decomposition of surface-bound CCCHO to surface-bound CCCO and hydrogen adatom on Cu(111)
functional: rev-vdW-DF2
remark: not checked against measurements
ΔEr (each adsorbed species calculated separately): 0.25 eV

substitutional F at the O site in amorphous InGaZnO4 quenched at 270 K/ps, n-type limit (EF at the CBM), references ½F2 and ½O2
functional: hybrid DFT (HSE06)
remark: a learned potential made the glass; not checked against measurements
site-to-site variation (standard deviation) of ΔHf for the defect with charge +1: 0.37 eV

osmium (P63/mmc), H interstitial at the (0001) I2 stacking fault
functional: DFT (r2SCAN)
remark: not checked against measurements
segregation energy at the lowest-energy site in the fault (negative = bound): -0.235 eV

monoclinic HfO2 (P21/c), Br migration by the interstitial mechanism, path: the lowest for long-range travel within one plane, charge +1
functional: DFT (r2SCAN)
remark: a rival form or path lies close; not checked against measurements
minimum eigenvalue of ΔPij = Pij(saddle) − ⟨Pij(ground state)⟩, averaged over orientations, P being the elastic dipole tensor (positive for expansion): -8.8 eV
intermediate principal value of the saddle-point elastic dipole tensor relative to the orientation-averaged ground state (positive = expansive): 11.1 eV
largest principal value of the saddle-point elastic dipole tensor relative to the orientationally averaged ground-state dipole tensor (positive for lattice expansion): 25.9 eV

amorphous form of Ga2O3, O atom (bonded to 3 Ga; 2.56 Å from the defect) at an O vacancy (charge 0; the missing O was bonded to 3 Ga; nearest metals Ga at 1.5 Å, Ga at 1.7 Å, Ga at 2.0 Å, Ga at 2.8 Å and Ga at 3.1 Å)
functional: DFT (r2SCAN)
remark: not checked against measurements; a learned potential made the glass; with the core hole its sign may differ
initial-state chemical shift of the O 1s binding energy from its mean in the defect-free film: 0.28 eV
initial-state contribution to the O 1s binding energy shift, referenced to the same atom with no defect present: 0.19 eV

bare AlN(10-10), surface Al atom (bonded to 3 N, and to F of the adsorbate; 0.1 Å above the adsorbate-free surface's top heavy atom; Al-N 1.88 to 1.95 Å, Al-adsorbate F 1.66 Å; one of 2 alike) beside reacted WF6 (split into F4W (on Al and N) and 2 × F (on Al)), coverage 1.08 per nm²
functional: PBEsol ΔSCF on r2SCAN+rVV10 geometries
remark: its lab check passed, but had no case like this; its calibration, in a metal, may not carry over; other products may be lower
Al 2p3/2 XPS binding energy referred to the vacuum level of the surface before adsorption and calibrated to a single measured peak: 78.05 eV

gas-phase dissociation Ni(CO)2(CNMe)⁺ → Ni(CO)2 + CNMe⁺, CNMe: methyl isocyanide
functional: ωB97M-V//ωB97X-D3(BJ)
remark: not checked against measurements; the double hybrid and the other functionals disagree
energy of dissociation at 0 K: 6.35 eV

4H-silicon carbide, fluorine-vacancy pair (F_{C}–Vac_{Si}), 4H polytype, charge -1, on the Si site with 4 C at 1.88 to 1.89 Å and the C site with 4 Si at 1.88 to 1.90 Å, atom: Si with 3 C at 1.83 to 1.84 Å and 1 F at 1.91 Å, 1.9 Å from the defect
functional: DFT (r2SCAN)
net Bader charge on Si in the ground state: 2.77 e
change in Si Bader charge relative to the perfect crystal: 0.03 e

clean Si(001) 2×1, reaction BH3(g) → BH2* + H* (dissociative adsorption) at neighbouring atoms of two dimers in one row (bare Ge and bare Ge), surface cell area 2.36 nm²
functional: r2SCAN+rVV10
remark: this method missed its lab check on barriers; a higher saddle may lie on the way
activation energy with respect to the adsorbed reactant: 1.05 eV
saddle-point energy relative to the separated reactants: -0.82 eV
reverse barrier: 0.32 eV

gaseous AlBr2(PMe3), name: dibromo(trimethylphosphine)aluminium
functional: ωB97M-V//ωB97X-D3(BJ)
remark: not checked against measurements
EA (adiabatic): 1.70 eV

H-terminated Si(100)-(2×1), one H per surface dimer atom, reaction Si-H* + HfCp2Me2 → Si-Me* + HfH(C5H5)2Me (HfCp2Me2 = bis(cyclopentadienyl)dimethylhafnium), 1.18 nm² surface unit cell
functional: optB88-vdW//r2SCAN+rVV10
remark: r2SCAN+rVV10 missed its lab check on barriers
energy barrier with respect to the adsorbed state: 1.12 eV
ETS − E(separated reactants): 0.41 eV

gas-phase reaction SiMe3(OEt) + NH3 → SiMe2(NH2)(OEt) + CH4
functional: transition-state theory on ωB97M-V//PBE0-D3(BJ)
remark: not checked against measurements; the barrier from the reactants' complex may be much higher
log10 of the pseudo-first-order rate coefficient (s⁻¹) at 200 °C under 100 Pa of the co-reactant: -19.5
log10 of the pseudo-first-order rate coefficient (s⁻¹) at 300 °C under 100 Pa of the co-reactant: -15.7
log10 of the pseudo-first-order rate coefficient (s⁻¹) at 400 °C under 100 Pa of the co-reactant: -13.0

gaseous PtBr4
functional: ωB97M-V//PBE0-D3(BJ)
remark: a ground state's spin is unsure
ground-state spin multiplicity: 3

an adlayer of acac on Ru/Si-terminated CsCl-type RuSi(110), 1.7 nm² cell, acac: acetylacetonate
functional: rev-vdW-DF2
remark: not checked against measurements
mean formation energy per adsorbate at 0.6 per nm², referenced to CH4(g), H2O(g) and H2(g): 4.50 eV
mean formation energy per adsorbate at 1.2 per nm², referenced to CH4(g), H2O(g) and H2(g): 4.45 eV
mean formation energy per adsorbate at 1.8 per nm², referenced to CH4(g), H2O(g) and H2(g): 4.47 eV
mean formation energy per adsorbate at 2.4 per nm², referenced to CH4(g), H2O(g) and H2(g): 4.52 eV
mean formation energy per adsorbate at 2.9 per nm², referenced to CH4(g), H2O(g) and H2(g): 4.61 eV
mean formation energy per adsorbate at 3.5 per nm², referenced to CH4(g), H2O(g) and H2(g): 4.88 eV

Sn_S point defect in suspended monolayer 2H-MoS2
functional: r2SCAN+rVV10
remark: a lower bound, as the guest's own compounds aren't counted; not checked against measurements
E_form (neutral, Mo-rich, α-Sn reservoir): 1.60 eV
E_form (neutral, S-rich, α-Sn reservoir): 2.99 eV

adsorbed H atom on the Si-terminated CoSi2(111) surface precovered with 5.4 SiCl/nm², 1.12 nm² surface supercell
functional: rev-vdW-DF2
net Bader charge of the adsorbate: -0.41 e
Δφ on adsorption: -0.05 eV
largest harmonic frequency of the adsorbed species: 1501 cm-1